{"formula": "H diffusion along the Σ17 (530)[001] symmetric tilt grain boundary in bcc Mo", "xc": "RPBE", "remark": "the same calculation in r2SCAN missed its lab check", "energy of the substitutional H above the most stable state of H there [eV]": 1.23, "energy of the interstitial H above the most stable state of H there [eV]": 0.00}
{"formula": "H diffusion along the coincidence interface of Ir(111) with O-terminated α-quartz SiO2(0001)", "case": "matched at 13:4 surface cells, rotated by 13.9°, SiO2 strained by -0.4% and -0.4%", "xc": "PBEsol", "remark": "the same calculation in r2SCAN missed its lab check; an idealized interface", "energy of the substitutional H above the most stable state of H there [eV]": 1.20, "energy of the interstitial H above the most stable state of H there [eV]": 0.00}
{"formula": "H diffusion along the coincidence interface between Rh (111) and the N-terminated (0001) face of WC-type TaN", "case": "domain-matched at 16:13 surface unit cells, 13.9° twist, TaN carrying strains of 1.5% and 1.5%", "xc": "r2SCAN", "remark": "this method missed its lab check; an idealized interface", "energy of the substitutional H above the most stable state of H there [eV]": 0.00, "energy of the interstitial H above the most stable state of H there [eV]": 0.13}